Simulation summary

Within r²SCAN+rVV10, a free-standing (110) slab of tetragonal (P42/nmc) HfO2 with 6 cation layers (indexed using lattice constants 3.6 × 3.6 × 5.2 Å, double-sided O adsorption as peroxo species, +1 O per face per lateral cell of 26 Å²) (remark: not checked against measurements; it may have no barrier to the lower form; only metastable; the k-mesh can miss a band edge) is found to have an Eea relative to the bulk conduction-band edge (mean of both sides) of 2.83 eV.
Within r²SCAN+rVV10, a Pca2_1 Hf0.5Zr0.5O2 (111) slab in vacuum (5 cation layers) (polar axis c, Hf and Zr in alternate planes, at -1.5% biaxial strain, with 1 × (OH⁻ added on the positive face and H⁺ added on the negative face) per 44 Å² cell) (remark: not checked against measurements; sensitive to the arrangement of H; the k-mesh can miss a band edge) is found to have an electron affinity E_vac − EC (bulk EC, surface with positive bound polarization charge) of 2.35 eV and an EA (bulk band edge, negative polar face) of 1.95 eV.
a free-standing (111) film of 3 cation layers cut from cubic P-43m ZrO2 (bare, held to its symmetry) was studied in one-shot HSE06 on r²SCAN+rVV10 orbitals and geometries (remark: not checked against measurements; keeps its phase only while its symmetry is held; the k-mesh can miss a band edge), where its bulk-based electron affinity of the surface with the higher vacuum level equals 2.51 eV and its electron affinity (EA) based on the bulk conduction band edge, on the side where the vacuum level is lower equals 2.46 eV.